Computed values

r2SCAN on r2SCAN+rVV10 geometries run on clean TiN(100), surface Ti atom (bonded to 5 N, and to N of the adsorbate; 0.1 Å below the adsorbate-free surface's top heavy atom) beside intact adsorbed NMe3, adsorbed at a surface density of 0.86 × 10¹⁴ per cm² finished: Bader atomic charge q(Ti) in the electronic ground state = 1.86 e, Bader charge on Ti in the core-hole state, including the charge of the hole = 1.48 e
r²SCAN run on an extra Ti atom in amorphous Cu50Ta50, relaxed from the largest voids, mean over sites (remark: a learned potential made the glass) finished: Bader effective charge of Ti at its stable site, positive for electron loss = 1.13 e, atoms-in-molecules (AIM) volume of Ti at its stable site = 10.8 Å³, μ(Ti) at the equilibrium site = 0.1 Bohr magnetons, d_min(Ti–X) at rest, X = any neighbouring atom = 2.52 Å
r2SCAN on r2SCAN+rVV10 geometries run on bare C54-phase TiSi2(001), surface Ti atom (bonded to 8 Si, and to Xe of the adsorbate; 0.1 Å below the adsorbate-free surface's top heavy atom) beside reacted XeF2 (split into Xe (on Ti) and 2 × F (on Ti)), adsorbed at a surface density of 0.64 × 10¹⁴ per cm² (remark: the thin slab distorts; the surface is metastable, as it has a lower form; other products may be lower) finished: Bader atomic charge q(Ti) in the electronic ground state = 1.20 e, Bader charge on Ti in the core-hole state, including the charge of the hole = 0.80 e
PBEsol run on Co (P63/mmc), cleavage through a sheet of Ti on Co sites in the (0001) plane, 4.78 Ti per nm² or 1 per 4 primitive cells of the plane, neutral cell, cut between atomic planes 1.98 Å apart, with Ti in the crystal before cleaving finished: QTAIM atomic charge q(Ti) = 1.22 e, shortest Ti-Co interatomic distance = 2.457 Å, atomic magnetic moment of titanium = 0.48 Bohr magnetons, length increase ΔL perpendicular to the sheet = 0.10 Å
r²SCAN run on amorphous HfO2 capacitor with TiN(001) electrodes and 5.2 excess O atoms per nm², Ti atom (bonded to 1 O at 2.00 Å and 5 N at 2.07 to 2.21 Å; 2.5 Å from the defect's centre; in the electrode's outer plane) at interstitial H (2.4 Å into the amorphous HfO2 from the electrode's outer plane) in a stack (remark: one small model of the interface; the stack has a lower, rebuilt form) finished: net atomic charge of Ti from Bader analysis of the ground state = 2.04 e
r²SCAN run on dimolybdenum nitride (Mo2N) (I41/amd), Ti_Mo center finished: QTAIM atomic charge q(Ti) = 1.45 e, atomic magnetic moment of titanium = 0.0 Bohr magnetons, relaxation volume = 0.3 Å³, shortest Ti-N interatomic distance = 2.01 Å
r²SCAN run on molybdenum disilicide (MoSi2) (I4/mmm), Ti_Mo center finished: QTAIM atomic charge q(Ti) = 1.17 e, atomic magnetic moment of titanium = 0.0 Bohr magnetons, relaxation volume = 1.1 Å³, shortest Ti-Si interatomic distance = 2.59 Å, shortest Ti-Mo interatomic distance = 3.21 Å
r2SCAN on r2SCAN+rVV10 geometries run on clean AlN(10-10), Ti atom (bonded to 4 Cl, and to 2 N of the surface) of intact adsorbed TiCl4, adsorbed at a surface density of 1.08 × 10¹⁴ per cm² (remark: partly dissociated, with a bond stretched by over 18%; less sure, as electrons probably drifted into a level that the hole pulls down) finished: Bader charge on Ti in the core-hole state, including the charge of the hole = 1.67 e, ΔN_Bader of the adsorbate (core-hole state minus ground state, overestimates charge transfer) = 0.94
r²SCAN run on anatase (titanium dioxide), Mg_Ti center, charge -2, atom: Ti with 6 O at 1.87 to 2.04 Å, 3.0 Å from the defect finished: ground-state q_Bader(Ti) = 2.32 e, defect-induced change in the Bader charge on titanium = -0.01 e
r2SCAN+rVV10 run on Ti single atom + V_S(top) in free-standing GaS monolayer, adatom arriving from the upper side, at its relaxed position finished: Bader effective charge of Ti, positive for electron loss = 1.13 e, m_Hirshfeld(Ti) = 1.70 Bohr magnetons, total magnetic moment = 2 Bohr magnetons, nearest-neighbour Ti–S distance = 2.54 Å, nearest-neighbour Ti–Ga distance = 2.55 Å
r²SCAN run on β-silicon nitride, Ti_Si-V_N pair, charge -1, on the N site with 3 Si at 1.73 Å, atom: Ti with 3 N at 1.96 to 2.08 Å and 1 Si at 2.51 Å, part of the defect (remark: the vacancy's electrons may be shared out unevenly) finished: ground-state q_Bader(Ti) = 1.72 e
rev-vdW-DF2 run on one Ti atom on substrate-free monolayer 1H-TaS2 with one vacant Ta site, in its adsorbed configuration finished: Bader effective charge of Ti, positive for electron loss = 1.64 e, m_Hirshfeld(Ti) = 0.00 Bohr magnetons, total magnetic moment = 0 Bohr magnetons, nearest-neighbour Ti–S distance = 2.45 Å, nearest-neighbour Ti–Ta distance = 3.38 Å
r2SCAN on r2SCAN+rVV10 geometries run on bare α-Al2O3(0001), Ti atom (bonded to 4 Cl, and to 3 O of the surface) of intact adsorbed TiCl4, coverage 0.73 per nm² (remark: partly dissociated, with a bond stretched by over 18%; less sure, as electrons probably drifted into a level that the hole pulls down) finished: Bader charge on Ti in the core-hole state, including the charge of the hole = 1.85 e, ΔN_Bader of the adsorbate (core-hole state minus ground state, overestimates charge transfer) = 0.70
r²SCAN run on ditungsten nitride (W2N) (I41/amd), Ti_W center finished: QTAIM atomic charge q(Ti) = 1.45 e, atomic magnetic moment of titanium = 0.0 Bohr magnetons, relaxation volume = -0.1 Å³, shortest Ti-N interatomic distance = 2.08 Å
r2SCAN on r2SCAN+rVV10 geometries run on hydroxylated tetragonal SrTiO3(001), SrO-ended, with 3.3 OH that bridge two Sr and 3.3 lattice OH per nm², surface Ti atom (bonded to 6 O; 3.6 Å below the surface's top heavy atom; one of 4 alike) (remark: the real surface's full reconstruction is left out; the surface is metastable, as it has a lower form) finished: Bader atomic charge q(Ti) in the electronic ground state = 2.30 e, Bader charge on Ti in the core-hole state, including the charge of the hole = 2.08 e
r²SCAN run on amorphous Ta2O5 capacitor with TiN(001) electrodes and 5.2 excess O atoms per nm², Ti atom (bonded to 6 N at 2.11 to 2.14 Å; 4.3 Å into the electrode from the electrode's outer plane) in a stack (remark: one small model of the interface) finished: net atomic charge of Ti from Bader analysis of the ground state = 1.82 e
r2SCAN on r2SCAN+rVV10 geometries run on amorphous InGaZnO4 with 6.9 OH per nm², Ti atom (bonded to 4 Cl, and to O of the surface) of intact adsorbed TiCl4, coverage 0.86 per nm² (remark: one small patch, and a learned potential made the glass; the surface is metastable, as it has a lower form; a bond of the surface opens; less sure, as electrons probably drifted into a level that the hole pulls down) finished: Bader charge on Ti in the core-hole state, including the charge of the hole = 1.82 e, ΔN_Bader of the adsorbate (core-hole state minus ground state, overestimates charge transfer) = 0.54
r²SCAN run on SiC (F-43m), Ti on Si's site at the extrinsic stacking fault on (111), charge 0 finished: Bader charge of Ti at the site nearest the fault plane = 1.84 e, d_min(Ti–X) at the site nearest the fault plane, X = any neighboring atom = 2.002 Å, Bader charge of Ti far from the fault = 1.82 e, dNN(Ti) far from the fault = 1.999 Å, relaxation volume Ω_rel in the bulk-like region distant from the fault = 5.3 Å³
r²SCAN run on tantalum (Ta) (Im-3m), vacancy-assisted Ti migration, occupying the Ta lattice site, associated with a missing Ta atom finished: titanium Bader net charge in the minimum-energy state = 1.03 e, μ(Ti) in the lowest-energy state = 0.0 Bohr magnetons, defect relaxation volume in the ground state = -8.3 Å³, shortest Ti-Ta distance in the lowest-energy state = 2.84 Å
r²SCAN run on niobium (Nb) (Im-3m), vacancy-assisted Ti migration, occupying the Nb lattice site, associated with a missing Nb atom finished: Bader atomic charge of titanium in the transition-state configuration = 0.86 e, Ti magnetic moment at the saddle point = 0.0 Bohr magnetons, defect relaxation volume in the saddle-point configuration = -9.3 Å³, d_min(Ti-Nb) at the TS = 2.81 Å
r2SCAN+rVV10 run on Ti single atom on pristine 1H-phase WS2 monolayer, free-standing, in its adsorbed configuration finished: Bader effective charge of Ti, positive for electron loss = 1.08 e, m_Hirshfeld(Ti) = 2.27 Bohr magnetons, total magnetic moment = 4 Bohr magnetons, nearest-neighbour Ti–S distance = 2.37 Å, nearest-neighbour Ti–W distance = 3.03 Å
r2SCAN+rVV10 run on 1T-HfS2 monolayer, free-standing, with one top-side S point vacancy and one Ti atom, adatom arriving from the upper side, at its relaxed position finished: Bader effective charge of Ti, positive for electron loss = 0.79 e, m_Hirshfeld(Ti) = 1.75 Bohr magnetons, total magnetic moment = 2 Bohr magnetons, nearest-neighbour Ti–S distance = 2.43 Å, nearest-neighbour Ti–Hf distance = 2.95 Å
r²SCAN run on rhodium aluminide (RhAl) (Pm-3m), Ti substituting for Al at the (110) antiphase boundary, R = 1/2[1-11], after in-plane sliding away from the ideal structure finished: Bader charge of Ti at the site nearest the fault plane = 1.51 e, d_min(Ti–X) at the site nearest the fault plane, X = any neighboring atom = 2.516 Å, Bader charge of Ti far from the fault = 1.54 e, dNN(Ti) far from the fault = 2.591 Å, relaxation volume Ω_rel in the bulk-like region distant from the fault = 3.3 Å³
r2SCAN on r2SCAN+rVV10 geometries run on clean RuAl(110), Ti atom (bonded to 4 F, and to Ru of the surface) of intact adsorbed TiF4, adsorbed at a surface density of 1.00 × 10¹⁴ per cm² finished: Bader atomic charge q(Ti) in the electronic ground state = 2.00 e, Bader charge on Ti in the core-hole state, including the charge of the hole = 1.66 e, ΔN_Bader of the adsorbate (core-hole state minus ground state, overestimates charge transfer) = 1.20